According to LAK on r²SCAN geometries, an In atom (bonded to 5 O and 1 H; to 6 O without the defect; 2.26 Å from the defect) at an O vacancy holding one H (charge -1; as H on metal; the missing O was bonded to 3 In and 1 Zn; nearest metals In at 1.8 Å, In at 2.3 Å, Zn at 2.7 Å, In at 3.7 Å and In at 3.8 Å) in non-crystalline In-Zn oxide of metal composition In:Zn = 2:1 (remark: such values missed their lab check, which had only other elements; a learned potential made the glass; it may ionize in a larger cell; metals trap two of the electrons, and in HSE06 such forms are almost never as stable as charge +1) has a quadrupole coupling C_Q of ¹¹⁵In of 237 MHz.
At the LAK on r²SCAN geometries level, an In atom (bonded to 6 O at 2.06 to 2.49 Å) in In-Ga-Zn oxide (amorphous, 10:1:1 metal atomic ratio) (undefected host, quenched structure no. 7) (remark: such values missed their lab check, which had only other elements; a learned potential made the glass) shows a quadrupole coupling C_Q of ¹¹⁵In of -166 MHz.
According to DFT-r2SCAN, an In atom (bonded to 6 O; 3.85 Å from the defect) at an O vacancy holding two H (charge 0; as two H on metals; the missing O was bonded to 3 In; nearest metals In at 2.0 Å, In at 2.3 Å, In at 2.5 Å, Zn at 2.9 Å and In at 3.4 Å) in non-crystalline In-Zn oxide of metal composition In:Zn = 5:1 (remark: such values missed their lab check, which had only other elements; a learned potential made the glass; the sign means little, as η is near 1) has a quadrupole coupling C_Q of ¹¹⁵In of 186 MHz and a field-gradient asymmetry η of 0.98.
At the LAK on r²SCAN geometries level, an In atom (bonded to 6 O; 3.90 Å from the defect) at interstitial H (charge -1; as H on metal; nearest metals Ga at 1.7 Å, In at 1.9 Å, Ga at 3.0 Å, In at 3.2 Å and In at 3.4 Å) in non-crystalline In-Ga oxide of metal composition In:Ga = 2:1 (remark: such values missed their lab check, which had only other elements; a learned potential made the glass; the structure isn't a minimum in HSE06; usually not the lowest form at this charge; the sign means little, as η is near 1) shows a quadrupole coupling C_Q of ¹¹⁵In of 89 MHz.
At the DFT-r2SCAN level, an In atom (bonded to 5 O; 3.74 Å from the defect) at an O vacancy (charge 0; the missing O was bonded to 3 In and 1 Ga; nearest metals In at 1.9 Å, In at 2.1 Å, In at 2.4 Å, Ga at 2.4 Å and Ga at 3.7 Å) in amorphous In-Ga-Zn oxide (In:Ga:Zn = 3:2:1) (remark: such values missed their lab check, which had only other elements; a learned potential made the glass; it may ionize in a larger cell; the sign means little, as η is near 1) shows a quadrupole coupling C_Q of ¹¹⁵In of -182 MHz and a field-gradient asymmetry η of 0.99.
According to r²SCAN with semicore states, an In atom (bonded to 6 O at 2.11 to 2.41 Å) in amorphous In-Ga-Zn oxide (In:Ga:Zn = 3:1:1) (defect-free, quenched sample 7) (remark: such values missed their lab check, which had only other elements; a learned potential made the glass) has a quadrupole coupling C_Q of ¹¹⁵In of -208 MHz.
According to r²SCAN with semicore states, an In atom (bonded to 6 O at 2.09 to 2.25 Å) (the higher in coupling of 2 such) in non-crystalline In-Ga oxide of metal composition In:Ga = 3:1 (undefected host, quenched structure no. 6) (remark: such values missed their lab check, which had only other elements; a learned potential made the glass) has a quadrupole coupling C_Q of ¹¹⁵In of 160 MHz.
According to LAK on r²SCAN geometries, an In atom (with a share of the trapped electrons; neighbours O at 2.11, 2.24, 2.36 and 2.37 Å; nearest metal In at 2.82 Å; 2.71 Å from the defect) at interstitial H (charge -1; as a hydroxyl; nearest metals In at 2.5 Å, In at 2.6 Å, In at 2.7 Å, In at 2.8 Å and In at 2.9 Å) in amorphous In2O3 (remark: such values missed their lab check, which had only other elements; a learned potential made the glass; it may ionize in a larger cell; metals trap two of the electrons, and in HSE06 such forms are almost never as stable as charge +1; includes a lasting rearrangement of the glass) has a quadrupole coupling C_Q of ¹¹⁵In of -299 MHz and a field-gradient asymmetry η of 0.31.